[r2SCAN meta-GGA] hexagonal SrScGeH (P-6m2): wavenumber of the lowest-lying optical phonon at the Brillouin zone centre (negative if imaginary) = 94.63 1/cm
[MACE-MPA-0 (machine-learned potential)] monoclinic magnesium cadmium zinc telluride (Mg2CdZnTe4) (Pm): wavenumber of the lowest-lying optical phonon at the Brillouin zone centre (negative if imaginary) = 31.29 1/cm
[DFT (PBEsol)] Al4TeSe2S, two-dimensional (2D) nanosheet: wavenumber of the lowest-lying optical phonon at the Brillouin zone centre (negative if imaginary) = 56.03 1/cm
[EAM (force field)] Co5Pd (P-3m1): wavenumber of the lowest-lying optical phonon at the Brillouin zone centre (negative if imaginary) = 32.72 1/cm
[DFT (PBEsol)] hexagonal Be (P6_3/mmc): wavenumber of the lowest-lying optical phonon at the Brillouin zone centre (negative if imaginary) = 473.3 1/cm
[PET-OMAD-S (machine-learned potential)] orthorhombic PNbAs2I2 (Imm2): wavenumber of the lowest-lying optical phonon at the Brillouin zone centre (negative if imaginary) = 27.88 1/cm
[DFT (PBE)] rock-salt PbSe (Fm-3m), -1.6% biaxial strain in the (001) plane: wavenumber of the lowest-lying optical phonon at the Brillouin zone centre (negative if imaginary) = 26.72 1/cm
[DFT-LDA] trigonal lanthanum scandium oxide (LaScO3) (P3m1): wavenumber of the lowest-lying optical phonon at the Brillouin zone centre (negative if imaginary) = 140.4 1/cm
[MACE-MPA-0 (machine-learned potential)] trigonal intermetallic PtIrAgCu (P3m1): wavenumber of the lowest-lying optical phonon at the Brillouin zone centre (negative if imaginary) = 51.54 1/cm
[PET-OMAD-S (machine-learned potential)] trigonal magnesium mercury zinc oxide (MgHgZn2O4) (P3m1), [0001]–[1-100] shear strain: +6.75%: wavenumber of the lowest-lying optical phonon at the Brillouin zone centre (negative if imaginary) = 33.51 1/cm
[DFT-LDA] trigonal yttrium fluoride (YF3) (P-3m1), under an applied pressure of 12 GPa: wavenumber of the lowest-lying optical phonon at the Brillouin zone centre (negative if imaginary) = 135.6 1/cm
[SevenNet-0 (machine-learned potential)] orthorhombic intermetallic WMoIrCu (Pmm2): wavenumber of the lowest-lying optical phonon at the Brillouin zone centre (negative if imaginary) = 57.96 1/cm
[DFT (PBE)] hexagonal Li6PBi (P-6m2), (0001) in-plane biaxial strain of -0.75%: wavenumber of the lowest-lying optical phonon at the Brillouin zone centre (negative if imaginary) = 79.78 1/cm
[DFT (PBEsol)] orthorhombic Zn4S2SeTe (Pmm2), (010) in-plane biaxial strain of -1%: wavenumber of the lowest-lying optical phonon at the Brillouin zone centre (negative if imaginary) = 43.96 1/cm
[PET-MAD-S 1.6 (machine-learned potential)] monoclinic lead germanide (PbGe5) (P2_1): wavenumber of the lowest-lying optical phonon at the Brillouin zone centre (negative if imaginary) = 37.65 1/cm
[SevenNet-0 (machine-learned potential)] half-Heusler MgPtSb: wavenumber of the lowest-lying optical phonon at the Brillouin zone centre (negative if imaginary) = 130.6 1/cm